## gaseous La(iPr-fmd)3⁺, doublet, cation of: tris(N,N'-diisopropylformamidinato)lanthanum
ωB97X-D3(BJ) results
smallest lanthanum–nitrogen internuclear separation (central atom to ligand): 2.447 Å
max. central atom-ligand distance d(La-N): 2.703 Å
minimum bond angle θ(N–La–N): 49 °
largest nitrogen–lanthanum–nitrogen bond angle: 163 °